First-principles data

| Compound | Space group | Method | Computed band-gap energy [eV] |
|---|---|---|---|
| Ca5PuN4 | C2/m | HSE | 0.88 |